Calculated properties

We ran rev-vdW-DF2 on a sheet of Hf3S7SeZr and found that its IP is 6.5 eV.

We ran DFT-PBEsol on a (001)-oriented AuGa surface (space group Pnma) (9.5 Å film) and found that its work function φ is 4.3 eV.